Q: What does DFT (PBE) give for Ag (Fm-3m)?
A: The magnetic moment per atom is 0.00 μB/atom.

Q: What does r2SCAN fit to orders, Monte Carlo give for Li2RuO4 (Pc) (transition: Néel)?
A: The antiferromagnetic ordering temperature T_N by total-energy mapping is 16 K.